Q: What does HSE06 (partly with r²SCAN force constants) + T-matrix and Boltzmann transport give for the point defect Cr(B) in c-BAs (defect density 1e20 cm-3, +1 charge state, 2 unpaired spins, electron-phonon scattering not included) (remark: the same calculation in r2SCAN missed its lab check on dopants that give free carriers; leaves out scattering by the defect's spin or reorientation; from a small supercell, whose images affect the defect strongly)?
A: The lattice thermal conductivity at room temperature with defect scattering from the mass difference only is 384 W/mK and the κ_L (300 K, defect IFC perturbation only) is 130 W/mK.

Q: What does HSE06 (partly with r²SCAN force constants) + T-matrix and Boltzmann transport give for the point defect Br(Ge) in zinc-blende Ge0.5Si0.5 (ordered host, defect in charge state +1, excluding free-carrier scattering) (remark: the same calculation in r2SCAN missed its lab check on dopants that give free carriers; rough, as its electronic state depends on the k-points; the real, disordered material conducts heat much less well; rough, as an atom is too loosely held to be harmonic)?
A: The phonon thermal conductivity at room temperature and a defect density of 1 × 10¹⁷ cm⁻³ is 131 W/mK, the κ_lat(300 K) at a defect concentration of 1×10¹⁸ cm⁻³ is 118 W/mK, the lattice heat conductivity for 1 × 10¹⁹ defects per cubic centimeter at room temperature is 81.7 W/mK, the lattice thermal conductivity (LTC) with 1 × 10^20 defects/cm^3 at room temperature is 35.9 W/mK and the κ_L at room temperature with 1 × 10²¹ defects/cm³ is 12.3 W/mK.

Task: estimate the PBEsol (partly with r²SCAN force constants) + T-matrix and Boltzmann transport result for the point defect Sb(Al) in corundum (Al2O3) (q = +2, n_def = 1 × 10²⁰ cm⁻³, no scattering by free carriers) (remark: the same calculation in r2SCAN missed its lab check on dopants that give free carriers; the defect's scattering is probably a little low).
Answer: lattice thermal conductivity perpendicular to the c axis at room temperature 26.7 W/mK and lattice contribution to the thermal conductivity in the c direction at room temperature 26.7 W/mK

Task: estimate the PBEsol (partly with r²SCAN force constants) + T-matrix and Boltzmann transport result for Li on Ga's site in β-Ga2O3 (space group C2/m) (tetrahedral Ga site, charge -2, no free-carrier scattering, 1e20 defects/cm³, averaged over directions) (remark: the same calculation in r2SCAN missed its lab check on dopants that give free carriers; the change in the bonds probably reaches beyond the atoms calculated).
Answer: lattice thermal conductivity at room temperature with defect scattering from the mass difference only 16.2 W/mK

Task: estimate the HSE06 (partly with r²SCAN force constants) + T-matrix and Boltzmann transport result for F on P's site in zinc-blende AlP (space group F-43m) (charge +2, F relaxed off the site, no free-carrier scattering, 1e20 defects/cm³) (remark: the same calculation in r2SCAN missed its lab check on dopants that give free carriers).
Answer: lattice thermal conductivity at room temperature with defect scattering from the mass difference only 97.6 W/mK

Q: What does PBEsol (partly with r²SCAN force constants) + T-matrix and Boltzmann transport give for the point defect Er(Zn) in ZnInGaO4 (space group No. 160) (ordered structure, +1 charge state, defect concentration 1×10²⁰ cm⁻³, electron-phonon scattering neglected) (remark: the same calculation in r2SCAN missed its lab check on dopants that give free carriers; the defect's scattering is probably a little low; the real, disordered material conducts heat much less well)?
A: The lattice thermal conductivity perpendicular to the c axis at room temperature is 18.6 W/mK and the lattice contribution to the thermal conductivity in the c direction at room temperature is 14.6 W/mK.

Q: What does HSE06 (partly with r²SCAN force constants) + T-matrix and Boltzmann transport give for Sb on Al's site in wurtzite AlN (space group P63mc) (charge +2, no free-carrier scattering, 1e20 defects/cm³, averaged over directions) (remark: the same calculation in r2SCAN missed its lab check on dopants that give free carriers; the defect's scattering is probably a little low)?
A: The κ_L (300 K, defect IFC perturbation only) is 264 W/mK.

Q: What does PBEsol (partly with r²SCAN force constants) + T-matrix and Boltzmann transport give for the point defect Li(Si) in zinc-blende SiC (charge state 0, 3 unpaired spins, defect concentration 1e20 cm⁻³) (remark: the same calculation in r2SCAN missed its lab check; leaves out scattering by the defect's spin or reorientation; may not be converged in the phonon mesh; the change in the bonds probably reaches beyond the atoms calculated; from a small supercell, whose images affect the defect strongly)?
A: The lattice thermal conductivity at room temperature with defect scattering from the mass difference only is 389 W/mK and the κ_L (300 K, defect IFC perturbation only) is 195 W/mK.

Task: estimate the PBEsol (partly with r²SCAN force constants) + T-matrix and Boltzmann transport result for the point defect Er(Si) in beta-Si3N4 (space group No. 176) (direction-averaged, defect charge -1, carrier-phonon scattering not included) (remark: the same calculation in r2SCAN missed its lab check on dopants that give free carriers; the defect's scattering is probably a little low; this method makes the pure crystal's conductivity far too high).
Answer: phonon thermal conductivity at room temperature and a defect density of 1 × 10¹⁷ cm⁻³ 162 W/mK, κ_lat(300 K) at a defect concentration of 1×10¹⁸ cm⁻³ 152 W/mK, lattice heat conductivity for 1 × 10¹⁹ defects per cubic centimeter at room temperature 108 W/mK and lattice thermal conductivity (LTC) with 1 × 10^20 defects/cm^3 at room temperature 41.8 W/mK

Task: estimate the HSE06 (partly with r²SCAN force constants) + T-matrix and Boltzmann transport result for the point defect Ge(Ga) in cubic GaSb (q = +1, n_def = 1 × 10²⁰ cm⁻³, no scattering by free carriers) (remark: the same calculation in r2SCAN missed its lab check on dopants that give free carriers; the defect's scattering is probably a little low; the change in the bonds probably reaches beyond the atoms calculated).
Answer: κ_L (300 K, boundary MFP 20 nm) 4.62 W/mK, κ_L (300 K, boundary MFP 100 nm) 11.1 W/mK and κ_L (300 K, boundary MFP 1000 nm) 24.0 W/mK

Task: estimate the r²SCAN + T-matrix and Boltzmann transport result for the point defect Ge(P) in cubic GaP (q = -1, n_def = 1 × 10²⁰ cm⁻³, no scattering by free carriers) (remark: this method missed its lab check on dopants that give free carriers; the defect's scattering is probably a little low).
Answer: κ_L (300 K, defect IFC perturbation only) 88.3 W/mK

Task: estimate the HSE06 (partly with r²SCAN force constants) + T-matrix and Boltzmann transport result for the point defect Li(Zn) in wurtzite ZnO (space group No. 186) (direction-averaged, defect charge -1, carrier-phonon scattering not included) (remark: the same calculation in r2SCAN missed its lab check on dopants that give free carriers; the defect's scattering is probably a little low).
Answer: phonon thermal conductivity at room temperature and a defect density of 1 × 10¹⁷ cm⁻³ 54.1 W/mK, κ_lat(300 K) at a defect concentration of 1×10¹⁸ cm⁻³ 54.0 W/mK, lattice heat conductivity for 1 × 10¹⁹ defects per cubic centimeter at room temperature 52.8 W/mK, lattice thermal conductivity (LTC) with 1 × 10^20 defects/cm^3 at room temperature 44.2 W/mK and κ_L at room temperature with 1 × 10²¹ defects/cm³ 22.3 W/mK

Q: What does PBEsol (partly with r²SCAN force constants) + T-matrix and Boltzmann transport give for Cl on O's site in bixbyite In2O3 (space group Ia-3) (charge +1, no free-carrier scattering) (remark: the same calculation in r2SCAN missed its lab check on dopants that give free carriers; the defect's scattering is probably a little low)?
A: The phonon thermal conductivity at room temperature and a defect density of 1 × 10¹⁷ cm⁻³ is 12.8 W/mK, the κ_lat(300 K) at a defect concentration of 1×10¹⁸ cm⁻³ is 12.8 W/mK, the lattice heat conductivity for 1 × 10¹⁹ defects per cubic centimeter at room temperature is 12.6 W/mK, the lattice thermal conductivity (LTC) with 1 × 10^20 defects/cm^3 at room temperature is 11.5 W/mK and the κ_L at room temperature with 1 × 10²¹ defects/cm³ is 7.87 W/mK.

Task: estimate the HSE06 (partly with r²SCAN force constants) + T-matrix and Boltzmann transport result for the point defect H(i) in BN (space group No. 216) (q = +1, n_def = 1 × 10²⁰ cm⁻³, no scattering by free carriers) (remark: the same calculation in r2SCAN missed its lab check on dopants that give free carriers; the defect's scattering is probably a little low; from a small supercell, whose images affect the defect strongly; rough, as an atom is too loosely held to be harmonic).
Answer: κ_L (300 K, boundary MFP 20 nm) 61.9 W/mK, κ_L (300 K, boundary MFP 100 nm) 163 W/mK and κ_L (300 K, boundary MFP 1000 nm) 305 W/mK

Q: What does PBEsol (partly with r²SCAN force constants) + T-matrix and Boltzmann transport give for interstitial Mo in diamond cubic Si (space group Fd-3m) (neutral, 1e20 defects/cm³) (remark: the same calculation in r2SCAN missed its lab check; from a small supercell, whose images affect the defect strongly)?
A: The κ_L (300 K, massless defect, IFC perturbation only) is 87.3 W/mK.

Q: What does r²SCAN + T-matrix and Boltzmann transport give for the point defect P(Sn) in rutile SnO2 (charge state +1, free-carrier scattering neglected, defect concentration 1 × 10²⁰ cm⁻³, directionally averaged) (remark: this method missed its lab check on dopants that give free carriers; the defect's scattering is probably a little low)?
A: The κ_L (300 K, boundary MFP 20 nm) is 9.93 W/mK, the κ_L (300 K, boundary MFP 100 nm) is 17.9 W/mK and the κ_L (300 K, boundary MFP 1000 nm) is 28.0 W/mK.

Q: What does r²SCAN + T-matrix and Boltzmann transport give for the point defect Ge(Al) in zinc-blende AlSb (q = +1, n_def = 1 × 10²⁰ cm⁻³, no scattering by free carriers) (remark: this method missed its lab check on dopants that give free carriers)?
A: The lattice thermal conductivity at room temperature with defect scattering from the mass difference only is 47.5 W/mK.

Task: estimate the HSE06 (partly with r²SCAN force constants) + T-matrix and Boltzmann transport result for the point defect Mg(i) in c-BP (q = +2, without phonon-carrier scattering) (remark: the same calculation in r2SCAN missed its lab check on dopants that give free carriers; from a small supercell, whose images affect the defect strongly).
Answer: phonon thermal conductivity at room temperature and a defect density of 1 × 10¹⁷ cm⁻³ 535 W/mK, κ_lat(300 K) at a defect concentration of 1×10¹⁸ cm⁻³ 526 W/mK, lattice heat conductivity for 1 × 10¹⁹ defects per cubic centimeter at room temperature 457 W/mK, lattice thermal conductivity (LTC) with 1 × 10^20 defects/cm^3 at room temperature 262 W/mK and κ_L at room temperature with 1 × 10²¹ defects/cm³ 105 W/mK

Q: What does PBEsol (partly with r²SCAN force constants) + T-matrix and Boltzmann transport give for Te on C's site in C (space group Fd-3m) (charge +2, no free-carrier scattering) (remark: the same calculation in r2SCAN missed its lab check on dopants that give free carriers; from a small supercell, whose images affect the defect strongly)?
A: The phonon thermal conductivity at room temperature and a defect density of 1 × 10¹⁷ cm⁻³ is 2280 W/mK, the κ_lat(300 K) at a defect concentration of 1×10¹⁸ cm⁻³ is 2100 W/mK, the lattice heat conductivity for 1 × 10¹⁹ defects per cubic centimeter at room temperature is 1420 W/mK and the lattice thermal conductivity (LTC) with 1 × 10^20 defects/cm^3 at room temperature is 462 W/mK.

Q: What does PBEsol (partly with r²SCAN force constants) + T-matrix and Boltzmann transport give for the point defect Ga(Zr) in m-ZrO2 (1E20 defects/cm3, charge -1 each, free-carrier scattering off, lattice constants a < b < c) (remark: the same calculation in r2SCAN missed its lab check on dopants that give free carriers; the defect's scattering is probably a little low; the host's anharmonic force constants fit less well than usual)?
A: The lattice thermal conductivity along the a axis at room temperature is 9.06 W/mK, the b-axis lattice thermal conductivity κ_lat at room temperature is 10.6 W/mK and the lattice thermal conductivity κ_L along c* at room temperature is 8.16 W/mK.

Task: estimate the PBEsol (partly with r²SCAN force constants) + T-matrix and Boltzmann transport result for a vanadium substitutional on Hf in monoclinic HfO2 (charge state +1, free-carrier scattering neglected, defect concentration 1 × 10²⁰ cm⁻³, directionally averaged) (remark: the same calculation in r2SCAN missed its lab check on dopants that give free carriers; the defect's scattering is probably a little low; the host's anharmonic force constants fit less well than usual).
Answer: κ_L (300 K, boundary MFP 20 nm) 4.76 W/mK, κ_L (300 K, boundary MFP 100 nm) 7.24 W/mK and κ_L (300 K, boundary MFP 1000 nm) 10.0 W/mK

Task: estimate the r²SCAN + T-matrix and Boltzmann transport result for the point defect Li(i) in zinc-blende InAs (space group No. 216) (q = +1, n_def = 1 × 10²⁰ cm⁻³, no scattering by free carriers) (remark: this method missed its lab check on dopants that give free carriers; the defect's scattering is probably a little low; the host's gap nearly or wholly closes in this functional).
Answer: κ_L (300 K, massless defect, IFC perturbation only) 19.9 W/mK